First-principles data

crystal, space group, functional, result
FeFr₄SbCl₁₂, P4/mmm, r2SCAN+U+rVV10, distance to the convex hull 0.0 meV per atom; density ρ 4.45 g/cm³; heat of formation with spin-orbit effects included -1.606 eV atom⁻¹
Pd₃Rb₂Se₄, Fmmm, HSE06, computed minimum direct energy gap 1.82 eV; computed E_g^SOC 1.55 eV
WPr₂N₄, Fddd, r2SCAN, splitting of the top two valence bands 0.00 eV
Sn₂Ba₂As₂P, C2/m, r2SCAN+rVV10, σ_abs/V for a small spherical nanoparticle in water at λ = 400–700 nm 8.9 μm²/μm³; σ_abs/V for a small spherical nanoparticle in water at λ = 700–1350 nm 3.7 μm²/μm³